Calculated properties

With r2SCAN meta-GGA, we obtain for the 193Ir Mössbauer spectrum of LiIrSn4 (space group I4/mcm, tetragonal) an Ir quadrupole splitting of 0.04 mm/s, a Vzz at the Ir nucleus of 0.29 ×10²¹ V/m² and a (Vxx − Vyy)/Vzz at the Ir site of 0.00.
With HSE06+SOC, we obtain for n-type conduction in SnNS (space group P21/c, monoclinic) a (S²σ/τ)_max at T = 900 K of 97 ×10¹⁰ W/(m K² s).